DFT results

According to r²SCAN with semicore states, a Ga atom (bonded to 4 O at 1.82 to 1.87 Å) (the highest in coupling of 3 such) in InGaZnO$_4$ in a low-density amorphous state at 5.53 g/cm³ (no defects, quench #1) (remark: such values missed their lab check; a learned potential made the glass) has a quadrupole coupling C_Q of ⁷¹Ga of 18.3 MHz.